Calculated properties

We ran DFT (PBE) on the (100) surface of Ti2Mo2CN (Imm2) (6.3 Å film) and found that its work function is 3.8 eV.
When the (010) surface of NaLiAl2Se4 (C2221) (9.6 Å film) is calculated with HSE06@PBE, the ionization energy is 5.0 eV.
When ordered Sn0.2Ge0.8 (Imm2) is calculated with PBE+D3(BJ), the energy of formation is 0.0 eV/atom.
We ran WC on C substituting for N in Hf3N2O3 (Cmcm) (25% C) and found that its theoretical gap between filled and empty levels is 0.000 eV.
We ran rev-vdW-DF2 on a two-dimensional (2D) nanosheet of 1T-PtSSe (N = 3 layers) (remark: doubtful) and found that its ionization energy is 6.0 eV.
We ran DFT (PBE) on CuAu-type In0.5Ga0.5P and found that its lattice constant a is 4.042 Å and its lattice constant c is 5.765 Å.
When VC (Fm-3m) is measured, the mean surface energy is 1.35 J/m². We ran MACE-MPA-0 (machine-learned potential) on a vanadium carbide(11-20) slab (P-6m2) (8.4 Å thick film) and found that its surface energy is 3.1 J/m2.
We ran r2SCAN+D3(BJ)-ATM on NbMoSe4 (Cm) and found that its energy of formation is -0.9 eV/atom.
We ran DFT (r2SCAN) on Sn2ZnO3 (tin zinc oxide) (C2/m) and found that its hole mass (harmonic mean over directions) is 0.825 m_e.
When Sc2AlIn3N6 (scandium aluminum indium nitride) (P2/m) is calculated with PET-OMat-S (machine-learned potential), the bulk modulus is 175 GPa.
When SnPtS4 (tin platinum sulfide) (P2/m) is calculated with HSE06@PBE, the theoretical smallest direct gap is 1.693 eV.
When a neutral Ge-on-Bi antisite defect (Ge_Bi) (site 2 of 2) in GeBi2Te4 (R3m) (28-atom cell, chemical potentials of the pure elements) is calculated with DFT-LDA (remark: doubtful: it includes the strain energy of another functional's geometry), the defect formation energy is 0.5 eV.
When a CdPbSSe(11-20) slab (R3m) (8.1 Å thick film) is calculated with DFT (PBEsol), the theoretical band gap is 1.2 eV.
When an ordered Ga0.5Al0.5P(11-20) slab (R3m) (7.8 Å thick film) is calculated with HSE06@PBE, the ionization energy is 6.0 eV.
When substitutional Ba on the Sr site (Ba_Sr) in intermetallic Sr2Pt5Cd5 (Amm2) (x_Ba = 16.7%) is calculated with DFT (PBE), the density of states within about 0.4 eV of the Fermi level is 0.407 states/eV per atom.
When Sc3GaO6 (scandium gallium oxide) (R3) is calculated with hybrid DFT (HSE06), the theoretical band gap is 6.2 eV.
We ran DFT (PBEsol) on the (110) surface of PtNi3Al4 (P4/mmm) (8.2 Å film) and found that its density of states within about 0.2 eV of the Fermi level is 0.434 states/eV per atom.
When ZnSe (F-43m) is measured, the surface energy is 0.6 J/m² ((110) face, fracture energy, fracture experiments). When a 2H-zinc selenide(10-10) slab (7.0 Å thick film) is calculated with PET-OMat-S (machine-learned potential), the surface energy is 0.3 J/m2.
We ran DFT (r2SCAN) on a neutral Si interstitial in SnSi5Ge6 (Pmm2) (24-atom cell, from the pure elements) (remark: doubtful: it includes the strain energy of another functional's geometry) and found that its defect formation energy is 4.0 eV.
When an ordered MnS0.5Se0.5(11-20) slab (P3m1) (8.0 Å thick film) is calculated with DFT (PBEsol) (remark: not the ground state), the net moment is 2.5 μB/atom.
When Ca9SnGe2O3 (P-3m1) is calculated with DFT-LDA, the theoretical band gap is 0.0 eV.
We ran DFT (PBEsol) on intermetallic ZnAg (C2/m) and found that its density is 9.487 g/cm³, its mean distance to the nearest neighbour is 2.667 Å, its lattice constant a is 9.602 Å, its lattice constant b is 2.936 Å, its lattice constant c is 4.568 Å and its β of the conventional cell is 109.6 °.
We ran PW91 on substitutional Nb on the Ta site (Nb_Ta) in AlB2-type tantalum diboride (x_Nb = 12.5%) and found that its density of states within about 0.4 eV of the Fermi level is 0.315 states/eV per atom.
We ran RPBE on a neutral Si vacancy (V_Si) in CaF2-type nickel disilicide (cell size N_atoms = 24) and found that its density of states within about 0.4 eV of the Fermi level is 0.292 states/eV per atom.